DFT results

## NaCuO2 in C2/m
DFT-r2SCAN results
effective hole mass mh* along the direction of largest mass: 19.165 m0
VB1–VB2 splitting at the VBM: 1.47 eV
averaged effective mass of the heavier carrier type (electron or hole): 3.11 m0